Relaxed structures from a DFT study of these cases:
- an O vacancy with added S near the interface of amorphous SiO2 on amorphous InGaZnO4 (model 2)
- an O vacancy near the interface of amorphous SiO2 on amorphous InGaZnO4 (model 2)

They can include metastable forms and reference structures, such as a clean host or a free molecule. Learned potentials proposed many of the starting structures, and made any amorphous part.

A periodic cell (Ga20In20O149SSi35Zn20, charge +5, net moment 1 μB), relaxed in r2SCAN:
245
Lattice="11 0 0 0 11 0 0 0 26.7144" pbc="T T T"
Zn 8.961 0.938 0.21
O 6.952 1.331 0.187
O 3.623 9.066 0.178
Zn 10.606 3.297 0.42
O 7.248 3.838 0.556
O 6.64 6.789 0.646
Zn 5.751 0.005 0.738
O 6.78 9.397 0.88
O 9.692 10.301 1.122
Ga 2.593 10.551 1.113
Zn 2.757 7.609 1.198
Zn 0.232 6.024 1.422
Zn 2.298 2.63 1.604
O 9.449 2.295 1.669
O 9.294 5.957 1.748
O 3.868 6.158 1.669
O 1.444 9.155 1.72
O 4.247 0.068 1.819
O 0.854 4.117 1.794
O 1.621 0.882 2.078
Zn 10.606 0.773 2.41
In 5.672 6.59 2.467
In 8.2 9.483 2.495
In 7.859 3.286 2.585
O 1.338 6.799 2.918
O 3.214 3.318 3.122
In 2.85 5.352 3.308
O 7.371 7.624 3.33
O 6.521 2.043 3.483
O 6.806 5.054 3.468
Ga 8.54 6.021 3.461
Ga 4.615 10.247 3.468
O 8.921 0.092 3.626
Ga 1.651 8.578 3.568
O 3.583 8.707 3.6
In 0.197 3.743 3.745
O 6.454 10.181 3.787
Zn 4.709 2.457 3.982
O 0.265 1.781 4.149
O 9.232 4.263 4.083
Zn 2.034 0.926 4.202
O 4.511 6.282 4.386
O 3.967 0.63 4.495
O 1.174 10.122 4.521
Ga 7.31 0.788 4.59
S 9.728 8.534 4.641
O 9.791 6.93 4.669
Zn 6.696 8.495 5.045
Zn 10.223 0.432 5.108
O 1.55 4.745 5.136
Ga 5.824 5.154 5.257
Ga 3.714 7.737 5.429
O 1.783 7.779 5.46
O 4.606 3.704 5.584
O 8.693 1.476 5.74
O 8.611 8.926 5.771
O 5.019 9.029 5.919
O 2.404 1.846 6.236
Ga 2.809 3.662 6.163
O 6.608 6.757 6.156
O 6.276 0.95 6.278
O 7.14 4.271 6.296
In 0.393 6.319 6.31
In 9.137 3.381 6.433
Ga 1.169 9.533 6.367
In 4.341 0.116 6.534
O 0.041 0.005 6.809
O 9.599 5.376 6.953
O 3.897 6.701 6.993
Zn 6.179 2.817 7.237
O 2.74 9.897 7.234
Ga 7.805 5.868 7.287
Ga 0.944 1.504 7.394
O 10.983 3.077 7.417
Zn 7.959 0.676 7.454
Zn 5.485 7.714 7.529
O 0.022 8.337 7.456
Ga 9.23 8.827 7.628
O 2.779 4.156 7.922
O 8.062 2.493 8.152
O 1.075 6.092 8.338
Ga 2.995 6.003 8.413
O 8.4 7.389 8.364
O 8.499 10.217 8.514
O 4.447 0.67 8.576
Zn 3.363 2.521 8.856
Zn 0.299 4.35 8.878
O 5.397 3.129 8.95
O 7.213 5.317 9.001
O 5.441 8.816 8.999
O 1.704 1.399 9.056
In 3.543 9.782 9.186
Ga 0.717 7.853 9.317
O 2.604 7.799 9.556
O 4.247 5.849 9.783
Ga 8.602 2.742 9.874
Ga 5.695 4.69 9.886
Ga 8.731 6.161 9.863
Zn 9.727 10.605 10.044
O 9.971 1.523 10.063
O 0.408 9.588 10.056
O 9.491 4.407 10.188
In 5.303 1.412 10.429
O 10.379 7.084 10.382
Ga 0.714 1.907 10.499
In 6.82 8.858 10.498
O 1.029 3.768 10.747
O 3.684 2.663 10.811
O 7.338 2.141 11.098
O 3.429 10.601 11.07
Ga 3.718 7.085 11.162
O 7.877 7.1 11.204
O 6.001 10.658 11.312
O 8.592 9.759 11.451
Ga 2.725 3.911 11.648
O 5.947 4.744 11.7
In 1.528 10.095 11.745
Zn 10.5 4.482 11.94
O 5.323 7.9 11.88
O 0.853 1.072 12.095
O 2.974 5.677 12.211
In 9.571 8.065 12.291
O 2.712 8.264 12.271
O 10.842 6.301 12.534
In 7.476 0.376 12.55
Zn 6.918 3.389 12.679
In 6.699 6.358 12.824
In 4.319 9.682 12.822
Zn 1.504 7.049 13.184
O 0.288 8.97 13.296
O 2.515 3.406 13.389
O 6.099 1.896 13.489
O 8.122 4.722 13.472
O 10.361 3.482 13.624
O 8.994 0.732 13.772
O 8.215 7.509 13.84
O 2.39 10.458 13.788
In 0.936 2.045 13.913
O 5.657 10.523 14.136
In 3.418 5.011 14.301
O 5.233 6.167 14.368
Si 1.095 9.814 14.496
Si 9.164 4.1 14.591
Si 5.572 1.029 14.776
O 0.128 0.042 14.948
O 2.102 6.486 15.025
Si 9.481 10.993 15.101
O 4.089 1.485 15.231
O 8.896 9.509 15.227
O 8.29 3.02 15.4
Si 8.146 8.1 15.364
O 3.979 8.193 15.538
O 1.604 2.463 15.737
O 9.819 5.081 15.709
Si 5.256 7.194 15.673
O 6.562 8.105 15.711
O 1.39 8.879 15.755
O 6.572 1.182 16.041
Si 2.485 7.733 16.045
Si 3.121 2.37 16.173
O 3.84 3.941 16.155
O 9.161 0.779 16.453
Si 7.972 1.864 16.493
O 8.863 7.288 16.53
O 5.043 6.188 16.914
Si 9.372 5.861 17.083
Si 4.628 4.711 17.427
O 2.542 7.469 17.61
O 3.132 1.894 17.692
O 5.908 3.856 17.809
O 8.187 5.081 17.847
O 7.999 2.432 17.988
O 10.534 6.149 18.158
O 0.71 0.747 18.445
Si 7.385 3.833 18.481
O 3.624 4.795 18.654
Si 1.986 1.73 18.821
Si 2.558 7.89 19.187
O 1.375 3.157 19.265
O 9.832 9.74 19.304
O 2.956 9.432 19.434
Si 10.827 0.012 19.605
Si 10.836 6.522 19.718
O 1.111 7.503 19.762
O 2.858 1.051 20.008
O 3.637 7.019 19.995
O 7.35 3.851 20.084
Si 3.773 5.429 20.15
O 9.893 1.084 20.415
O 0.094 5.122 20.509
O 9.672 7.379 20.467
Si 2.534 10.558 20.53
Si 1.236 3.98 20.646
Si 9.274 8.938 20.642
O 5.224 5.202 20.749
O 0.938 10.466 20.67
O 2.626 4.726 21.035
O 7.688 8.979 21.041
Si 6.504 4.447 21.321
O 0.953 2.877 21.805
Si 9.381 0.524 21.851
O 9.804 9.911 21.902
O 7.764 0.468 22.027
O 3.193 10.406 21.978
O 7.411 5.516 22.106
O 5.969 3.263 22.287
Si 7.24 9.934 22.293
O 5.653 9.799 22.41
O 10.047 1.446 23.006
Si 4.393 10.585 23.006
Si 0.46 2.214 23.161
O 4.859 1.092 23.349
O 9.611 4.866 23.385
Si 8.28 5.815 23.408
O 8.947 7.304 23.43
Si 5.344 2.6 23.584
O 7.824 9.598 23.806
O 1.434 1.17 23.982
O 4 3.356 24.184
O 0.469 3.381 24.302
O 0.928 5.953 24.309
Si 8.908 8.574 24.41
O 3.884 9.932 24.41
Si 10.778 4.815 24.461
O 6.466 2.722 24.781
O 7.444 5.55 24.75
O 3.157 7.365 24.925
O 10.332 9.161 24.863
Si 2.047 6.299 25.411
O 5.624 8.304 25.412
Si 4.039 8.664 25.365
Si 1.243 1.215 25.583
Si 3.487 3.483 25.691
O 2.765 4.913 25.939
O 8.27 8.037 25.883
O 10.218 4.859 26.032
O 10.77 1.583 26.185
O 2.361 2.339 26.234
O 1.634 10.764 26.217
Si 6.349 2.794 26.381
Si 6.77 8.163 26.511
In 8.256 5.607 26.587
O 4.748 3.103 26.703
O 1.236 7.015 26.687
In 0.153 9.229 26.675

A periodic cell (Ga20In20O149SSi35Zn20, charge +6), relaxed in r2SCAN:
245
Lattice="11 0 0 0 11 0 0 0 26.7144" pbc="T T T"
Zn 8.909 0.941 0.143
O 6.901 1.352 0.184
O 3.579 8.99 0.182
Zn 10.546 3.267 0.343
O 7.216 3.872 0.547
Zn 5.638 0.036 0.622
O 6.638 6.819 0.612
O 6.687 9.436 0.774
Zn 2.743 7.484 1.127
O 9.646 10.32 1.095
Ga 2.535 10.466 1.148
Zn 0.242 5.926 1.306
Zn 2.216 2.57 1.517
O 9.397 2.286 1.62
O 0.805 4.037 1.719
O 9.309 6.016 1.67
O 3.877 6.073 1.678
O 1.385 9.054 1.749
O 4.19 0.058 1.79
O 1.588 0.806 2.135
Zn 10.581 0.82 2.358
In 5.683 6.627 2.41
In 8.061 9.627 2.37
In 7.856 3.324 2.552
O 1.371 6.601 2.899
O 3.073 3.167 3.145
O 7.4 7.689 3.266
O 6.812 5.114 3.426
In 2.979 5.267 3.385
Ga 8.558 6.075 3.367
O 6.521 2.096 3.48
Ga 1.576 8.339 3.521
Ga 4.555 10.327 3.467
O 8.864 0.15 3.605
In 0.206 3.856 3.715
O 3.393 8.886 3.713
O 6.404 10.226 3.749
Zn 4.74 2.502 3.993
O 9.24 4.37 4.005
O 0.279 1.862 4.109
Zn 2.171 1.429 4.179
O 4.547 6.47 4.33
S 9.643 8.625 4.359
O 0.006 9.322 4.391
O 9.931 7.119 4.509
O 3.961 0.679 4.552
Ga 7.314 0.855 4.595
Zn 6.687 8.521 4.965
Zn 10.208 0.552 5.067
O 1.565 4.826 5.154
Ga 5.859 5.252 5.202
O 4.506 3.943 5.335
O 1.781 7.921 5.48
Ga 3.736 7.853 5.458
O 8.887 9.03 5.645
O 8.732 1.571 5.725
O 5.09 9.099 5.911
O 6.646 6.814 6.062
O 2.463 2.015 6.19
Ga 2.858 3.818 6.223
O 6.339 1.007 6.288
O 7.108 4.289 6.28
In 0.446 6.327 6.377
O 0.371 0.07 6.513
In 9.173 3.451 6.482
In 4.439 0.13 6.599
Ga 1.253 9.467 6.655
O 9.574 5.486 6.804
O 3.924 6.771 6.982
Ga 7.783 5.903 7.25
O 2.879 9.839 7.301
Ga 1.031 1.613 7.351
Zn 6.315 2.864 7.381
O 0.047 3.173 7.4
Zn 8.037 0.725 7.46
Zn 5.553 7.755 7.539
O 0.042 8.316 7.487
Ga 9.252 8.778 7.674
O 2.951 4.226 7.971
O 8.156 2.53 8.178
O 8.207 7.46 8.262
O 1.136 6.074 8.351
O 8.74 10.305 8.418
Ga 3.078 6.084 8.475
O 4.498 0.688 8.617
Zn 3.44 2.538 8.896
O 1.752 1.449 9.008
O 5.455 3.139 9.028
Zn 0.331 4.375 8.997
O 7.279 5.272 8.957
O 5.521 8.855 9.006
In 3.644 9.787 9.301
Ga 0.754 7.849 9.413
O 2.642 7.774 9.585
O 4.381 5.939 9.795
Ga 8.736 6.16 9.843
Ga 8.694 2.738 9.938
Ga 5.768 4.719 9.938
O 10.052 1.5 10.023
O 0.555 9.642 10.016
Zn 9.802 10.569 10.119
O 9.566 4.421 10.181
O 10.234 7.228 10.157
In 5.363 1.43 10.544
Ga 0.782 1.889 10.512
In 6.827 8.804 10.593
O 3.697 2.611 10.842
O 1.082 3.75 10.778
O 7.425 2.137 11.132
O 7.848 7.022 11.201
O 3.497 10.564 11.178
Ga 3.757 7.054 11.257
O 6.092 10.657 11.289
O 8.657 9.684 11.45
Ga 2.764 3.863 11.707
O 6.002 4.702 11.738
In 1.564 10.075 11.807
Zn 10.586 4.587 12.017
O 5.339 7.898 11.957
O 0.911 1.062 12.106
O 3.061 5.614 12.236
In 9.636 7.936 12.289
O 2.709 8.207 12.338
In 7.524 0.301 12.595
Zn 7.007 3.359 12.736
O 10.838 6.309 12.704
In 6.732 6.319 12.885
In 4.291 9.598 12.987
Zn 1.462 7.011 13.288
O 0.288 9.036 13.301
O 2.538 3.372 13.437
O 6.109 1.865 13.466
O 8.161 4.729 13.51
O 10.372 3.435 13.625
O 9.035 0.707 13.798
O 8.171 7.577 13.825
In 0.936 2.029 13.947
O 2.421 10.44 13.857
O 5.714 10.504 14.146
In 3.436 4.987 14.347
O 5.251 6.156 14.403
Si 1.1 9.803 14.534
Si 9.213 4.084 14.61
Si 5.599 1.018 14.779
O 0.157 0.042 15.009
O 2.152 6.446 15.108
Si 9.509 10.982 15.144
O 4.114 1.451 15.244
O 8.91 9.509 15.292
O 8.299 3.012 15.395
Si 8.154 8.101 15.373
O 3.998 8.201 15.543
Si 5.27 7.187 15.704
O 1.629 2.431 15.767
O 9.882 5.019 15.753
O 6.577 8.092 15.768
O 1.385 8.833 15.769
O 6.597 1.182 16.039
Si 2.511 7.722 16.084
Si 3.147 2.334 16.194
O 3.873 3.901 16.179
O 9.184 0.791 16.481
Si 7.991 1.869 16.501
O 8.899 7.247 16.488
O 5.021 6.183 16.938
Si 9.402 5.839 17.084
Si 4.622 4.701 17.452
O 3.151 1.858 17.716
O 2.583 7.509 17.655
O 5.904 3.87 17.869
O 8.197 5.087 17.851
O 8.003 2.44 17.994
O 10.548 6.146 18.171
O 0.715 0.717 18.454
Si 7.401 3.842 18.492
O 3.583 4.794 18.653
Si 1.985 1.71 18.827
Si 2.561 7.891 19.236
O 1.359 3.135 19.261
O 9.824 9.72 19.306
O 2.965 9.426 19.515
Si 10.817 10.995 19.607
Si 10.836 6.515 19.729
O 1.101 7.508 19.785
O 2.837 1.052 20.043
O 7.393 3.854 20.099
O 3.615 6.996 20.052
Si 3.75 5.403 20.155
O 9.867 1.064 20.407
O 0.095 5.114 20.522
O 9.657 7.359 20.477
Si 1.224 3.957 20.641
Si 9.25 8.916 20.631
Si 2.509 10.566 20.575
O 5.213 5.158 20.716
O 0.91 10.465 20.699
O 2.621 4.679 21.05
O 7.655 8.959 21.019
Si 6.505 4.445 21.301
Si 9.344 0.503 21.834
O 0.924 2.854 21.803
O 9.76 9.888 21.905
O 7.725 0.453 22.006
O 3.142 10.44 22.043
O 7.368 5.552 22.087
O 5.986 3.262 22.283
Si 7.198 9.919 22.259
O 5.61 9.786 22.404
O 10.009 1.413 23.004
Si 4.377 10.595 23.026
Si 0.425 2.176 23.143
O 4.886 1.086 23.38
O 9.555 4.834 23.364
Si 8.254 5.827 23.376
O 8.968 7.295 23.419
Si 5.349 2.606 23.57
O 7.778 9.58 23.781
O 1.401 1.13 23.973
O 3.985 3.345 24.161
O 0.891 5.925 24.246
O 0.422 3.343 24.295
Si 10.742 4.786 24.412
Si 8.895 8.586 24.365
O 3.88 9.965 24.458
O 7.407 5.586 24.722
O 6.456 2.761 24.782
O 10.309 9.19 24.842
O 3.106 7.364 24.866
Si 2.012 6.277 25.334
Si 3.997 8.644 25.343
O 5.571 8.247 25.359
Si 1.22 1.165 25.567
Si 3.458 3.469 25.658
O 2.726 4.899 25.895
O 8.253 8.061 25.85
O 10.202 4.858 25.999
O 10.749 1.536 26.179
O 2.341 2.304 26.208
O 1.599 10.724 26.249
Si 6.316 2.824 26.374
Si 6.738 8.171 26.435
In 8.245 5.629 26.534
O 1.213 6.986 26.634
O 4.71 3.112 26.695
In 0.096 9.197 26.664

A periodic cell (Ga20In20O149SSi35Zn20, charge +6), relaxed in r2SCAN:
245
Lattice="11 0 0 0 11 0 0 0 26.7144" pbc="T T T"
Zn 8.896 1.002 0.121
O 6.92 1.356 0.061
O 3.62 9.03 0.16
Zn 10.549 3.334 0.429
Zn 5.682 0.053 0.541
O 7.28 3.819 0.476
O 6.551 6.798 0.593
O 6.639 9.414 0.709
O 9.625 10.421 1.14
Ga 2.669 10.522 1.088
Zn 2.706 7.572 1.178
Zn 2.291 2.708 1.509
Zn 0.136 6.053 1.527
O 9.411 2.245 1.681
O 3.816 6.126 1.662
O 1.464 9.196 1.742
O 4.321 0.053 1.799
O 0.784 4.125 1.809
O 9.201 5.854 1.889
O 1.77 0.906 2.043
Zn 10.816 0.834 2.127
In 8.064 9.458 2.245
In 5.608 6.64 2.426
In 7.869 3.345 2.52
O 1.368 6.833 2.917
O 3.135 3.311 3.083
O 7.329 7.723 3.166
O 6.716 4.976 3.255
In 2.843 5.359 3.343
Ga 4.742 10.237 3.434
O 6.53 2.113 3.494
Ga 1.77 8.576 3.595
O 3.717 8.698 3.58
Ga 8.364 6.071 3.663
O 9.666 9.561 3.695
O 6.651 10.322 3.709
Zn 4.662 2.45 3.826
In 0.152 3.719 3.757
O 0.233 1.696 3.96
Zn 2.111 0.93 4.162
O 9.189 4.229 4.191
O 4.541 6.245 4.391
O 4.09 0.596 4.498
O 9.836 7.187 4.491
O 1.312 10.113 4.579
Ga 7.058 0.889 4.735
S 9.886 8.664 4.923
Zn 10.415 0.389 5.07
O 1.533 4.72 5.121
Ga 5.891 4.977 5.062
Zn 6.841 8.366 5.064
O 4.586 3.659 5.419
O 7.195 6.41 5.35
O 8.723 1.238 5.504
O 1.93 7.726 5.481
Ga 3.86 7.695 5.483
O 8.665 8.953 5.799
O 5.205 8.992 5.892
O 2.387 1.836 6.146
Ga 2.855 3.644 6.112
O 7.088 4.121 6.319
O 6.297 0.914 6.426
In 9.133 3.331 6.358
In 0.462 6.302 6.361
Ga 1.221 9.504 6.423
In 4.332 0.129 6.579
O 0.107 0.023 6.822
O 9.603 5.406 6.88
Ga 7.776 5.829 7.096
O 4.188 6.752 7.081
O 10.991 3.1 7.341
O 2.819 9.84 7.256
Zn 8.194 0.485 7.425
Ga 0.973 1.536 7.393
Zn 6.292 2.709 7.411
O 0.072 8.306 7.413
O 7.564 7.571 7.732
Zn 5.65 7.932 7.669
O 2.942 4.18 7.847
Ga 9.167 8.454 7.968
O 8.207 2.33 8.088
O 1.163 6.015 8.368
Ga 3.11 6.039 8.41
O 4.413 0.716 8.607
O 8.606 10.072 8.591
Zn 3.409 2.567 8.872
Zn 0.272 4.322 8.898
O 7.266 5.269 8.897
O 1.727 1.445 9.046
O 5.479 3.102 9.051
O 5.364 8.926 9.203
O 9.813 7.241 9.3
Ga 0.667 7.751 9.318
In 3.485 9.827 9.27
O 2.575 7.788 9.561
O 4.299 5.873 9.823
Ga 8.653 2.625 9.874
Ga 5.741 4.713 9.887
Ga 8.635 5.962 9.934
O 10.043 1.438 10.034
Zn 9.73 10.535 10.148
O 9.518 4.321 10.2
O 0.278 9.322 10.326
In 5.268 1.396 10.529
Ga 0.757 1.903 10.535
In 6.79 8.871 10.649
O 1.045 3.768 10.746
O 3.677 2.694 10.821
O 7.382 2.085 11.104
O 3.387 10.674 11.134
Ga 3.743 7.107 11.208
O 7.936 7.069 11.219
O 5.961 10.673 11.452
O 8.557 9.748 11.57
Ga 2.73 3.941 11.671
O 6.076 4.758 11.67
In 1.52 10.068 11.844
Zn 10.602 4.636 11.991
O 5.358 7.886 11.981
O 0.847 1.063 12.128
O 10.945 6.522 12.054
O 3.005 5.693 12.234
O 2.761 8.297 12.309
In 9.603 8.079 12.369
In 7.464 0.377 12.668
Zn 6.997 3.382 12.669
In 6.724 6.349 12.885
In 4.314 9.713 12.918
Zn 1.448 7.068 13.157
O 2.504 3.432 13.404
O 0.309 8.976 13.417
O 6.084 1.951 13.505
O 8.149 4.742 13.482
O 10.42 3.586 13.632
O 9.037 0.816 13.8
In 0.924 2.076 13.931
O 8.24 7.5 13.883
O 2.397 10.481 13.864
O 5.666 10.586 14.213
In 3.381 5.045 14.341
O 5.236 6.147 14.408
Si 9.204 4.157 14.605
Si 1.108 9.847 14.597
Si 5.561 1.109 14.819
O 0.127 0.076 15.015
O 2.064 6.534 15.024
Si 9.48 0.044 15.133
O 8.837 9.576 15.175
O 4.071 1.542 15.262
O 8.372 3.048 15.413
Si 8.147 8.144 15.386
O 3.98 8.19 15.549
O 9.814 5.175 15.712
Si 5.257 7.192 15.7
O 6.562 8.107 15.721
O 1.579 2.51 15.755
O 1.415 8.934 15.865
O 6.565 1.304 16.07
Si 2.483 7.746 16.073
Si 3.091 2.413 16.209
O 3.808 3.982 16.195
O 9.128 0.79 16.5
Si 7.99 1.93 16.522
O 8.909 7.397 16.567
O 5.046 6.21 16.956
Si 9.348 5.932 17.091
Si 4.6 4.743 17.47
O 2.558 7.449 17.634
O 3.089 1.925 17.723
O 8.103 5.175 17.781
O 5.866 3.873 17.87
O 8.025 2.529 18.004
O 10.488 6.138 18.203
O 0.665 0.779 18.473
Si 7.37 3.918 18.481
O 3.576 4.842 18.68
Si 1.943 1.758 18.853
Si 2.519 7.915 19.197
O 1.337 3.184 19.307
O 9.779 9.769 19.331
O 2.92 9.461 19.429
Si 10.784 0.034 19.628
Si 10.804 6.553 19.746
O 1.05 7.568 19.741
O 2.811 1.072 20.041
O 7.388 3.977 20.084
O 3.557 7.052 20.063
Si 3.737 5.465 20.177
O 9.858 1.105 20.452
O 9.633 7.399 20.498
Si 2.49 10.57 20.538
O 0.1 5.176 20.562
Si 1.22 4.013 20.685
O 5.215 5.277 20.721
Si 9.233 8.957 20.664
O 0.894 10.474 20.686
O 2.629 4.719 21.08
O 7.645 8.993 21.066
Si 6.486 4.519 21.303
Si 9.339 0.538 21.879
O 0.906 2.921 21.85
O 9.759 9.923 21.936
O 3.144 10.397 21.99
O 7.723 0.485 22.06
O 5.921 3.292 22.203
O 7.34 5.578 22.159
Si 7.199 9.95 22.312
O 5.613 9.825 22.439
O 10.001 1.451 23.046
Si 4.346 10.62 23.002
Si 0.407 2.231 23.184
O 4.792 1.141 23.315
O 9.521 4.846 23.418
Si 8.231 5.852 23.447
Si 5.298 2.648 23.506
O 8.964 7.317 23.47
O 7.779 9.601 23.83
O 1.398 1.188 23.991
O 3.966 3.421 24.125
O 0.83 5.963 24.314
O 0.389 3.376 24.355
Si 8.887 8.601 24.427
O 3.86 9.998 24.439
Si 10.696 4.814 24.481
O 6.437 2.782 24.687
O 7.405 5.626 24.803
O 3.011 7.426 24.882
O 10.28 9.235 24.927
O 5.535 8.215 25.283
Si 3.973 8.666 25.314
Si 1.952 6.326 25.401
Si 1.254 1.232 25.59
Si 3.472 3.545 25.635
O 2.721 4.958 25.908
O 8.228 8.056 25.894
O 10.16 4.882 26.063
O 2.369 2.378 26.201
O 1.648 10.779 26.227
O 10.804 1.582 26.279
Si 6.338 2.845 26.282
Si 6.673 8.125 26.391
O 4.746 3.167 26.636
In 8.228 5.648 26.644
O 1.152 7.028 26.707
In 0.171 9.242 26.699

A periodic cell (Ga20In20O149SSi35Zn20, charge +6), relaxed in HSE06:
245
Lattice="11 0 0 0 11 0 0 0 26.7144" pbc="T T T"
Zn 8.879 0.983 0.116
O 6.9 1.341 0.063
O 3.613 9.022 0.124
Zn 10.532 3.323 0.429
Zn 5.669 0.019 0.529
O 7.273 3.801 0.479
O 6.57 6.791 0.585
O 6.657 9.4 0.695
Zn 2.718 7.562 1.15
O 9.617 10.401 1.127
Ga 2.666 10.506 1.074
Zn 2.283 2.713 1.506
Zn 0.149 6.037 1.519
O 9.389 2.227 1.674
O 3.839 6.14 1.676
O 1.463 9.18 1.72
O 4.313 0.009 1.798
O 0.762 4.101 1.816
O 9.205 5.847 1.875
O 1.765 0.9 2.019
Zn 10.809 0.834 2.108
In 8.058 9.462 2.247
In 5.635 6.625 2.415
In 7.874 3.337 2.524
O 1.389 6.817 2.912
O 3.136 3.335 3.069
O 7.331 7.726 3.148
O 6.737 4.974 3.246
In 2.871 5.37 3.346
O 6.531 2.135 3.509
Ga 4.74 10.229 3.452
Ga 8.384 6.072 3.645
Ga 1.788 8.556 3.584
O 3.719 8.693 3.579
O 9.658 9.591 3.696
O 6.648 10.349 3.692
Zn 4.654 2.465 3.819
In 0.175 3.715 3.77
O 0.245 1.693 3.961
Zn 2.099 0.886 4.102
O 9.213 4.217 4.181
O 4.561 6.241 4.389
O 9.843 7.221 4.444
O 4.069 0.609 4.481
O 1.329 10.086 4.561
Ga 7.032 0.9 4.744
S 9.897 8.677 4.897
Ga 5.916 4.981 5.05
Zn 10.386 0.426 5.089
O 1.547 4.715 5.125
Zn 6.862 8.347 5.058
O 7.231 6.396 5.323
O 4.597 3.678 5.413
O 8.693 1.257 5.522
O 1.944 7.717 5.484
Ga 3.881 7.697 5.477
O 8.69 8.951 5.778
O 5.226 8.977 5.855
Ga 2.879 3.672 6.127
O 2.447 1.852 6.209
O 7.103 4.142 6.327
O 6.249 0.947 6.425
In 9.133 3.348 6.367
In 0.484 6.312 6.367
Ga 1.244 9.512 6.406
In 4.24 0.275 6.587
O 0.153 0.045 6.796
O 9.621 5.421 6.851
Ga 7.798 5.848 7.085
O 4.192 6.784 7.091
O 10.987 3.105 7.337
O 2.836 9.876 7.251
Zn 8.153 0.51 7.432
Ga 0.986 1.555 7.404
Zn 6.299 2.744 7.425
O 0.083 8.324 7.397
Zn 5.662 7.993 7.644
O 7.576 7.59 7.684
O 2.953 4.218 7.854
Ga 9.171 8.47 7.947
O 8.208 2.351 8.102
O 1.165 6.034 8.364
Ga 3.118 6.083 8.418
O 4.399 0.749 8.631
O 8.631 10.092 8.56
Zn 3.391 2.615 8.914
Zn 0.285 4.336 8.905
O 7.27 5.316 8.897
O 1.705 1.503 9.067
O 5.482 3.139 9.064
O 5.387 8.938 9.212
O 9.814 7.263 9.285
Ga 0.668 7.791 9.29
In 3.517 9.83 9.262
O 2.571 7.808 9.546
O 4.296 5.899 9.838
Ga 8.651 2.644 9.887
Ga 5.749 4.753 9.89
Ga 8.639 5.993 9.941
O 10.022 1.448 10.078
Zn 9.713 10.53 10.147
O 9.509 4.343 10.203
O 0.286 9.349 10.309
In 5.281 1.43 10.517
Ga 0.734 1.914 10.562
In 6.765 8.877 10.689
O 1.037 3.776 10.772
O 3.7 2.719 10.854
O 7.372 2.107 11.11
O 3.366 10.642 11.127
Ga 3.734 7.108 11.23
O 7.928 7.081 11.235
O 5.952 10.706 11.438
O 8.535 9.744 11.575
Ga 2.72 3.941 11.7
O 6.092 4.787 11.671
In 1.506 10.069 11.842
Zn 10.582 4.645 12.012
O 5.343 7.9 12
O 0.863 1.074 12.149
O 10.895 6.53 12.113
O 3.007 5.691 12.25
O 2.743 8.294 12.31
In 9.57 8.089 12.412
In 7.443 0.39 12.665
Zn 6.973 3.396 12.682
In 6.713 6.356 12.905
In 4.285 9.728 12.908
Zn 1.427 7.081 13.168
O 2.482 3.458 13.433
O 0.293 8.993 13.412
O 6.092 1.947 13.523
O 8.121 4.737 13.532
O 10.389 3.567 13.642
O 8.997 0.758 13.825
In 0.915 2.091 13.947
O 8.202 7.512 13.905
O 2.384 10.472 13.86
O 5.634 10.588 14.195
In 3.369 5.063 14.361
O 5.223 6.163 14.424
Si 9.186 4.135 14.63
Si 1.095 9.851 14.595
Si 5.555 1.099 14.823
O 0.115 0.076 15.018
O 2.059 6.544 15.03
Si 9.47 0.014 15.157
O 8.869 9.534 15.232
O 4.075 1.553 15.266
O 8.37 3.019 15.44
Si 8.129 8.128 15.422
O 3.969 8.193 15.574
O 9.815 5.141 15.732
Si 5.245 7.199 15.721
O 1.584 2.493 15.764
O 6.547 8.117 15.756
O 1.404 8.935 15.858
O 6.56 1.265 16.073
Si 2.47 7.752 16.081
Si 3.094 2.416 16.214
O 3.798 3.988 16.202
O 9.117 0.762 16.519
Si 7.977 1.896 16.537
O 8.87 7.344 16.585
O 5.036 6.208 16.967
Si 9.353 5.898 17.11
Si 4.602 4.738 17.475
O 2.535 7.446 17.637
O 3.099 1.931 17.726
O 5.875 3.872 17.847
O 8.137 5.125 17.821
O 7.995 2.484 18.021
O 10.505 6.138 18.198
O 0.683 0.779 18.468
Si 7.363 3.883 18.491
O 3.598 4.827 18.698
Si 1.958 1.756 18.854
Si 2.524 7.905 19.2
O 1.35 3.175 19.319
O 9.8 9.768 19.305
O 2.922 9.45 19.423
Si 10.8 0.032 19.614
Si 10.811 6.544 19.742
O 1.067 7.543 19.76
O 2.829 1.06 20.03
O 3.577 7.049 20.05
O 7.354 3.944 20.09
Si 3.74 5.463 20.189
O 9.867 1.1 20.429
O 9.641 7.402 20.475
Si 2.5 10.563 20.525
O 0.089 5.163 20.552
Si 9.243 8.958 20.63
Si 1.217 4.012 20.688
O 0.905 10.476 20.675
O 5.202 5.268 20.765
O 7.656 8.996 21.023
O 2.614 4.737 21.081
Si 6.475 4.496 21.316
Si 9.344 0.532 21.85
O 0.91 2.929 21.86
O 9.763 9.921 21.901
O 7.731 0.476 22.031
O 3.162 10.389 21.971
O 5.921 3.264 22.209
O 7.343 5.546 22.16
Si 7.217 9.94 22.279
O 5.632 9.814 22.41
O 10.002 1.441 23.019
Si 4.365 10.597 22.981
Si 0.4 2.224 23.178
O 4.809 1.111 23.323
O 9.523 4.835 23.416
Si 8.233 5.835 23.443
Si 5.301 2.62 23.51
O 8.961 7.298 23.454
O 7.8 9.589 23.793
O 1.384 1.182 23.989
O 3.967 3.389 24.119
O 0.836 5.932 24.311
O 0.365 3.353 24.36
Si 8.89 8.582 24.407
O 3.873 9.959 24.404
Si 10.691 4.798 24.482
O 6.435 2.765 24.692
O 7.414 5.615 24.8
O 3.019 7.398 24.863
O 10.284 9.197 24.919
O 5.538 8.194 25.282
Si 3.976 8.639 25.289
Si 1.959 6.305 25.388
Si 1.248 1.235 25.585
Si 3.476 3.529 25.624
O 2.738 4.944 25.894
O 8.225 8.049 25.866
O 10.149 4.87 26.057
O 2.366 2.375 26.192
O 1.646 10.781 26.217
O 10.805 1.571 26.286
Si 6.332 2.828 26.285
Si 6.683 8.113 26.379
O 4.742 3.154 26.629
In 8.221 5.624 26.638
O 1.167 7.003 26.693
In 0.173 9.253 26.681
